Computed values

LDA run on tetragonal Hf0.5Zr0.5O2 in P42/nmc with Nb at 12.5% of the cation sites and cation vacancies at 3.12% of the cation sites for charge neutrality, stress-free, one quasi-random Zr14Hf13Nb4O64 cell (remark: not checked against measurements; the tetragonal cell is distorted, and is tetragonal only on average) finished: mean electronic dielectric constant = 5.57
GGA-PBEsol run on TiO2 in the rutile structure with Al on 1 of the Ti sites and H on 1 of the interstitial sites in 8 formula units, lowest arrangement found, (110) film clamped to the lattice of MoO2, space group P1 (remark: not checked against measurements) finished: ΔE_strain relative to the unstrained structure = 147.9 meV per formula unit, mean biaxial stress (negative if compressive) = -6.7 GPa, in-plane epitaxial strain applied through basal lattice constant a (positive for tension) = 5.64 %, in-plane strain ε_c imposed through lattice constant c (tensile > 0) = -5.50 %
r²SCAN-D4//ωB97X-D3(BJ) run on gaseous ZnEt2(NMe3), name: diethyl(trimethylamine)zinc (remark: not checked against measurements) finished: vertical IP = 7.43 eV, adiabatic ionization energy (AIE) = 6.71 eV
r²SCAN+rVV10 run on single Rh atom on freestanding 1T-HfSe2 monolayer with one Se vacancy in the top Se layer, where it lands from below (remark: this method missed its lab check) finished: Δz from the sheet mid-plane (positive upward) = -1.22 Å
scalar-relativistic Hartree-Fock run on an isolated pair of neutral Ga and Te atoms, lowest electronic state found, classical scattering by the repulsive part of the potential, by centre-of-mass energy (remark: not checked against measurements) finished: momentum-transfer cross section at 100 eV = 4.61 Å², momentum-transfer cross section at 300 eV = 2.94 Å², momentum-transfer cross section at 1000 eV = 1.65 Å², momentum-transfer cross section at 3000 eV = 0.859 Å²
rev-vdW-DF2 run on an adlayer of Me-amd on Cu(111), 1.41 nm² cell, Me-amd: N,N'-dimethylacetamidinate finished: work function Φ at 0.7 nm⁻² = 4.21 eV, q_Bader per adsorbate (average, 0.7 nm⁻²) = -0.42 e, work function Φ at 1.4 nm⁻² = 3.61 eV, q_Bader per adsorbate (average, 1.4 nm⁻²) = -0.47 e, work function Φ at 2.1 nm⁻² = 3.35 eV, q_Bader per adsorbate (average, 2.1 nm⁻²) = -0.49 e
PBEsol + dilute-defect thermodynamics run on pentatungsten trisilicide in I4/mcm, missing Si atom, site of multiplicity 8 and symmetry m.2m (remark: the same calculation in r2SCAN missed its lab check on diffusion in compounds) finished: effective defect formation energy E_f,eff from the local Arrhenius slope of concentration at 300 °C, stoichiometric compound = 1.67 eV, apparent defect formation energy at 300 °C, 0.2 at.% excess Si = 2.62 eV, apparent defect formation energy at 300 °C, 0.2 at.% excess W = 1.31 eV
rev-vdW-DF2 run on MeCHO adsorbed on bare Ru(0001), coverage 0.99 per nm², reacted: split into C2H3O (on Ru) and H (on Ru), 1 C-H bond opened (remark: the same calculation in r2SCAN+rVV10 missed its lab check; other products may be lower) finished: reactive adsorption energy relative to the gas-phase molecule (negative = exothermic) = -1.65 eV
RPBE on r²SCAN+rVV10 geometries run on short-circuited TaC(111)/wz-Al0.75Sc0.25N(0001)/TaC(111) heterostructure with each electrode terminated by its Ta plane, 8 cation planes thick, ordered alloy with zigzag chains of the rarer cation, rock-salt TaC strained to fit the film, abrupt single-domain model (remark: the same calculation in r2SCAN+rVV10 missed its lab check; includes any change in the interface's bonding) finished: n-type SBH difference between polarization states (away from minus toward the electrode) = 0.83 eV
PBEsol ΔSCF on r²SCAN+rVV10 geometries run on amorphous SiO2 with 4.1 Si-CH3 per nm², N atom (in a molecule with no bond to the surface; bonded to 2 C) of intact adsorbed imidazole, coverage 0.69 per nm² (remark: its lab check passed, but had no case like this; one small patch, and a learned potential made the glass) finished: N 1s XPS binding energy referred to the vacuum level of the surface before adsorption and calibrated to a single measured peak = 403.09 eV
LAK on r²SCAN geometries run on amorphous In-Ga oxide (In:Ga = 2:1), Ga atom (bonded to 4 O; 3.48 Å from the defect) at interstitial H (charge -1; as H on metal; nearest metals In at 1.8 Å, In at 2.2 Å, Ga at 2.3 Å, In at 2.6 Å and Ga at 3.5 Å) (remark: such values missed their lab check; a learned potential made the glass; usually not the lowest form at this charge) finished: C_Q(⁷¹Ga) = 16.6 MHz
r²SCAN run on amorphous In-Ga-Zn oxide (In:Ga:Zn = 2:1:1), O atom (bonded to 3 In and 1 Zn; 3.14 Å from the defect) at an O vacancy (charge +2; the missing O was bonded to 3 In and 1 Zn; nearest metals In at 2.4 Å, Zn at 2.5 Å, In at 2.6 Å, In at 2.6 Å and In at 3.4 Å) (remark: such values missed their lab check; a learned potential made the glass) finished: ¹⁷O NMR quadrupolar coupling parameter C_Q = -2.72 MHz, η (EFG) = 0.87
HSE06 on r²SCAN geometries run on amorphous multicomponent oxide with In, Ga and Zn cations in a mole ratio of 4:2:3, In atom (bonded to 5 O at 2.02 to 2.33 Å), defect-free, quenched sample 3 (remark: such values missed their lab check, which had only other elements; a learned potential made the glass) finished: C_Q (e²qQ/h) of ¹¹⁵In = 201 MHz
PBE0-D3(BJ)//ωB97X-D3(BJ) run on gaseous Co(CO)(NO)(PH3), name: carbonyl(nitrosyl)(phosphine)cobalt (remark: not checked against measurements; not a one-electron transition, so may not be a spectrum's first strong band) finished: vertical IP = 7.22 eV
ωB97M-V//ωB97X-D3(BJ) run on bimolecular gas-phase exchange Al(CH3)2Cl + Si2H6 → AlH(CH3)2 + SiH3SiH2Cl (remark: not checked against measurements; the saddle lies below the separated products) finished: ΔH‡(298 K) relative to separated reactants on the singlet surface = 77.9 kJ mol⁻¹
HISS run on m-hafnium oxide, P at the O position, on the O site with 3 Hf neighbours at a mean 2.08 Å, net spin 0 μB at charge +3 and 1 μB at charge +2, in a metastable form at charge +3 (remark: it has rearranged away from the named sites; one charge is never the lowest (negative U); such values missed their lab check) finished: reorganization energy in charge state +3, from the optimized geometry of charge state +2 = 2.41 eV, reorganization energy in charge state +2, from the optimized geometry of charge state +3 = 1.55 eV
RPBE on r²SCAN geometries run on (111) γ-surface point halfway along 1/6[11-2] in a random fcc Ir0.75Pt0.25 alloy, without segregation (remark: not checked against measurements) finished: generalized stacking fault energy (GSFE) = 480 mJ/m²
ωB97M-V/SMD//B3LYP-D4 run on second intermediate in the aqueous cleavage of the Si-N bond of Si(NH2)2F-NHSiH3 (a cluster model of silicon nitride) by HF with H3PO4, 3 further explicit waters, etchant at 1 mol/L, its parts already together, associative path; at this point: adduct finished: Wiberg bond index (WBI) for the Si-N bond to the departing group = 0.85, partial charge on the central Si from IAO population analysis = 1.91 e, partial charge on the leaving nitrogen from intrinsic atomic orbital analysis = -1.18 e
CCSD(T)//ωB97X-D3(BJ) run on bimolecular gas-phase exchange MoO2I2 + Al(CH3)2Cl → MoO2ClI + Al(CH3)2I (remark: not checked against measurements) finished: enthalpy of reaction at 298 K = 18.6 kJ mol⁻¹
LDA run on Hf-alloyed SrTiO3 perovskite with 1 Hf on the Ti sublattice per 4 formula units, (001) film clamped to the lattice of SrMoO3, space group P1, pseudocubic axes a ≤ b (remark: not checked against measurements; for one orientation of the dopants; the cell is polar, so this may be a frozen ferroelectric's response; omits the quantum motion that keeps real SrTiO3 non-polar; includes local shifts around the defects) finished: ionic polarisation (point-charge model, formal valences) = 13.5 μC/cm²
r²SCAN run on amorphous indium gallium zinc oxide (In:Ga:Zn = 1:3:2 in atomic ratio) with interstitial hydrogen, charge +1, as a hydroxyl whose O is bonded to Ga at 1.91 Å, Ga at 1.94 Å, with the next O 1.67 Å from H (remark: a learned potential made the glass; this method's wavenumbers just missed their lab check) finished: harmonic vibrational frequency of the O-H stretch = 3069 cm⁻¹, O–H bond length = 0.997 Å, Bader atomic charge of H = 0.63 e
r²SCAN+rVV10//rev-vdW-DF2 run on the reaction AlH3Cl* → AlH2Cl* + H* on Al-terminated θ-CuAl2(001) (remark: the same calculation in rev-vdW-DF2 missed its lab check) finished: activation barrier relative to the adsorbed reactant = 0.63 eV
r²SCAN ΔSCF run on amorphous InZnO_x (In/Zn = 1/5), Zn atom (with a share of the trapped electrons; neighbours O at 1.95, 1.97 and 1.99 Å; nearest metal Zn at 2.63 Å; 2.49 Å from the defect) at interstitial H (charge -1; as a hydroxyl; nearest metals Zn at 2.4 Å, Zn at 2.5 Å, Zn at 2.5 Å, Zn at 2.6 Å and Zn at 2.7 Å) (remark: not checked against measurements; a learned potential made the glass; metals trap two of the electrons, and in HSE06 such forms are almost never as stable as charge +1; includes a lasting rearrangement of the glass; without the cell's charged background, about 0.2 eV higher per unit of positive charge) finished: Zn 2p chemical shift in binding energy, referenced to the average of all Zn sites in the defect-free film = 0.28 eV
HSE run on wz-AlN:In,Lu with 8.33% In and 8.33% Lu as percentages of all cation sites, stress-free, one quasi-random Al40In4Lu4N48 cell, single domain (remark: not checked against measurements) finished: 33 component of the piezoelectric stress tensor e = 1.57 C m⁻², 31 component of the piezoelectric stress tensor e = -0.62 C m⁻², 15 component of the piezoelectric stress tensor e = -0.34 C m⁻², piezoelectric stress constant e31,f of a clamped thin film = -1.17 C m⁻²
r²SCAN+rVV10 run on non-crystalline Si3N4, reaction Si-N + H2 → Si-H + H-N of one molecule with one Si-N bond, at one 1.74 Å bond picked as typical, with the attacked Si bonded to 4 N, and the leaving N to 3 Si at angles of 93° and 145° to the bond, at the transition state (remark: a learned potential made the glass; other bonds change too; the attacked bond doesn't fully break) finished: q_Bader(attacked Si) = 3.03 e, QTAIM charge of the leaving N atom = -2.14 e, Bader charge of the molecule's attacking hydrogen = -0.57 e, transferred-H Bader charge = 0.38 e
RPBE run on MoSi2 (C11b), (109)[010] symmetric tilt grain boundary (remark: not checked against measurements) finished: γ_GB = 1.756 J/m²
r²SCAN run on amorphous InGaZnO4, O atom (neighbours Ga at 1.88 Å (which has 5 O), Zn at 1.93 Å (5 O), In at 2.13 Å (6 O)), defect-free, quenched sample 7 (remark: not checked against measurements; a learned potential made the glass) finished: initial-state O 1s core-level binding energy shift relative to the O average in the defect-free film = -0.89 eV
r²SCAN run on gallium nitride, As at the N position next to P at the N position, charge +2 finished: QTAIM charge of a single Ga atom 1.9 Å away from the defect centre = 1.28 e, average partial charge from Bader analysis of 2 gallium atoms 2.7 Å away from the defect center = 1.48 e, average partial charge from Bader analysis of 2 gallium atoms 2.8 Å away from the defect center = 1.46 e, average partial charge from Bader analysis of 2 nitrogen atoms 2.9 Å away from the defect center = -1.60 e, average partial charge from Bader analysis of 2 nitrogen atoms 3.1 Å away from the defect center = -1.57 e, QTAIM charge of a single N atom 3.5 Å away from the defect centre = -1.60 e
r²SCAN run on hole-induced peroxide defect (self-trapped holes, net charge +2) in amorphous In-Ga-Zn oxide of atomic ratio In:Ga:Zn = 1:3:6, on atoms within a few Å of an O site at the top of the valence band, originally bonded to Ga at 1.87 Å, Zn at 1.94 Å, Zn at 1.95 Å, Zn at 2.24 Å (remark: a learned potential made the glass; not checked against measurements, and a related check on crystals missed; one site in one model) finished: transition level ε(2+/0) measured down from the CBM = 1.63 eV, transition level ε(2+/0) measured from the VBM = 0.04 eV
r²SCAN+rVV10 run on wz-AlN:Li,Si with 2.08% Li and 4.17% Si as percentages of all cation sites, stress-free, one quasi-random Al45Si2LiN48 cell, single domain (remark: not checked against measurements) finished: 33 component of the piezoelectric stress tensor e = 1.52 C m⁻², 31 component of the piezoelectric stress tensor e = -0.59 C m⁻², 15 component of the piezoelectric stress tensor e = -0.32 C m⁻², piezoelectric stress constant e31,f of a clamped thin film = -1.02 C m⁻²
PBE0-D3(BJ) run on gas-phase reaction [CuH]2 → 2 CuH (remark: not checked against measurements) finished: dissociation enthalpy ΔH at 298 K = 124.7 kJ mol⁻¹, ΔS_rxn at 298 K and 1 bar = 111 J/(mol K)
B2GP-PLYP-D3(BJ)//ωB97X-D3(BJ) run on gas-phase dissociation ZnMe(SiCl3) → Zn(SiCl3) + CH3 (remark: not checked against measurements) finished: BDE at 0 K = 2.96 eV